Computed values

triclinic Na7ZnAlSi3O12 (P1, triclinic), (100) face by r²SCAN -> specific surface energy 0.56 J m-2
orthorhombic EuB2O4 (Pccn, orthorhombic) by HSE06 -> E_form -2.77 eV atom⁻¹
Hf8HgZn2C6Bi (Pmm2) by r²SCAN -> D_calc 12.19 g cm⁻³, energy above the lowest-energy combination of other phases 41 meV per atom, cohesive energy 6.47 eV atom⁻¹, DOS at EF 0.21 per eV per atom
Ta2MoN5 (Cmcm), (023) surface by r2SCAN+rVV10 -> specific surface energy 1.29 J m-2